DFT results

Within optB86b-vdW, Zr2TeS (Pmc21) (remark: doubtful: the cell and its end members may not have kept one structure) is found to have an energy of mixing from ZrTe and ZrS in the Pnma structure of 150.2 meV/atom.